compound, space group, system, theory, average binding energy per Cu atom in the voids [eV], volumetric strain ΔV/V0 due to filling with Cu [%]
orthorhombic aluminum orthotantalate, #60, element: Cu, r²SCAN, -3.33, 23.4